DFT results

Compound; Symmetry; Functional; Remark; top zone-centre optical mode [cm^-1]
Hg2PdCu3; P-3m1; PET-OMat-S (machine-learned potential); without LO-TO splitting; 165